Simulation summary

compound  space group  case  functional  remark  gallium-69 contact hyperfine constant [MHz]  Ga-69 dipolar hyperfine constant A_dip (A∥ = A_iso + 2A_dip) [MHz]
wurtzite GaN  P63mc  Ag on Ga's site, charge +1, spin 3/2, about C3v symmetry, nucleus: Ga with 4 N at 1.93 to 1.95 Å, 3.24 Å from the atom with the most spin, mean of 6 alike  HSE  the isotropic part lacks core polarization  -24.5  0.59
GaAs  -  nitrogen–gallium complex (NAs–GaAs), charge +1, spin 1/2, about C1 symmetry, nucleus: Ga with 3 Ga at 2.46 to 2.56 Å, part of the defect and with the most spin  HSE  the isotropic part lacks core polarization  -108  85.8
β-Ga2O3  C2/m  iron at the gallium position (FeGa), charge -1, spin 2, on the Ga site with 6 O at a mean 2.00 Å, about Cs symmetry, nucleus: Ga with 6 O at 1.95 to 2.10 Å, 3.11 Å from the atom with the most spin, mean of 2 alike  PBEsol on HSE06 geometries  the isotropic part lacks core polarization  0.77  0.62
InGaZnO4  P2/m, monoclinic  Tc atom occupying a Ga lattice site, Ga and Zn ordered in rows, charge +1, spin 3/2, about Cs symmetry, nucleus: Ga with 4 O at 1.88 to 1.91 Å, 3.2 Å from the atom with the most spin  r2SCAN on HSE06 geometries  the isotropic part lacks core polarization; in a test radical the isotropic part was over 25% off the all-electron value  41.2  1.53